Simulation summary

LMBJ run on tetragonal scheelite VBiO4, Te(V) defect, 1 in every 4 substituted finished: total spin magnetic moment of the cell = 1 μB, largest atomic spin magnetic moment = 0.237 μB
hybrid DFT (HSE06) run on CdPb3Se3Te (R3m), neutral Te(Se) defect (site 1 of 3), cell size N_atoms = 32 finished: calculated widest gap in the density of states around EF = 1.020 eV, calculated electronic gap between occupied and empty levels = 1.020 eV
DFT-PBEsol run on Sn3Pb3Se2Te4 (Cm), neutral Vac(Pb) defect (site 1 of 3), 36-atom supercell, elemental reference states (remark: doubtful) finished: formation energy = 1.0 eV
DFT (r2SCAN) run on Cr2Mo3N5 (P-6m2), neutral C(i) defect, 40-atom supercell, elemental reference states (remark: doubtful) finished: formation energy = 3.9 eV